{"formula": "ordered KSnAs0.5Sb0.25P0.25", "sg": "Cm", "xc": "HSE06", "calculated smallest direct gap [eV]": 0.890}
{"formula": "ordered GaP0.8Sb0.2", "sg": "R3m", "xc": "HSE06", "calculated smallest direct gap [eV]": 0.632}
{"formula": "C20H12I2N4O4", "sg": "Cc", "xc": "DSH", "calculated smallest direct gap [eV]": 3.243}
{"formula": "AgC4N3", "sg": "Ima2", "xc": "B1WC", "calculated smallest direct gap [eV]": 4.681, "median energy of the optical transitions [eV]": 8.246}